Computed values

Task: estimate the RPBE result for a neutral vacancy on the Na sublattice (site 2 of 4) in CuAuNa6O4 (space group Cmmm, #65) (48-atom simulation cell).
Answer: cell spin magnetic moment 0.997 μ_B and largest single-site spin moment (m_max) 0.123 μ_B

Q: What does PBE give for a neutral vacancy on the Ge sublattice (next to 4 Ge) in GeSi2 (space group P3m1, #156) (36-atom simulation cell) (remark: doubtful)?
A: The cell spin magnetic moment is 0.329 μ_B and the largest single-site spin moment (m_max) is 0.142 μ_B.

Task: estimate the vdW-DF-cx result for Ge substituting for Bi in K2AgBi (space group Cmcm) (25% Ge).
Answer: cell spin magnetic moment 1 μ_B and largest single-site spin moment (m_max) 0.547 μ_B

Task: estimate the PBEsol+D3(BJ) result for Sb on the Ge site (site 2 of 2) in Ge3SiO8 (space group C2, #5) (1 out of 6).
Answer: cell spin magnetic moment 1 μ_B and largest single-site spin moment (m_max) 0.213 μ_B

Q: What does r2SCAN+rVV10 give for P on the S site in MoWS2Te2 (space group P-6m2, #187) (1 out of 8) (remark: doubtful)?
A: The cell spin magnetic moment is 0.231 μ_B and the largest single-site spin moment (m_max) is 0.027 μ_B.

Q: What does r2SCAN give for a neutral Na vacancy in Na2ThF6 (space group P-62m) (27-atom cell)?
A: The cell spin magnetic moment is 1 μ_B and the largest single-site spin moment (m_max) is 0.099 μ_B.

Q: What does RPBE give for a neutral vacancy on the F sublattice (site 2 of 3) in ZnMg3F8 (space group Immm, #71) (36-atom simulation cell)?
A: The cell spin magnetic moment is 1 μ_B and the largest single-site spin moment (m_max) is 0.112 μ_B.

Task: estimate the PBE result for a neutral vacancy on the Si sublattice (site 1 of 5) in SnSi5C6 (space group P3m1, #156) (36-atom simulation cell) (remark: doubtful: the moment doesn't fit the electron count, so bands are partly filled on this k-mesh).
Answer: cell spin magnetic moment 1.5 μ_B and largest single-site spin moment (m_max) 0.188 μ_B